- Sr2RuPt3Si4 (P-4m2, no. 115): WC E_f -0.9 eV per atom